formula; space group; functional; shear modulus [GPa]; Young's modulus [GPa]
Zr7Co4As8; F-43m; DFT-r2SCAN; 66; 167
rhombohedral Ca2 O6 Pb1 Zr1; R3, No. 146; DFT-r2SCAN; 54; 141
Cs4Sn2Te7; C2; r2SCAN+rVV10; 4; 10
orthorhombic N6 Si2 Ta2 W1; Cmcm, No. 63; DFT-r2SCAN; 221; 531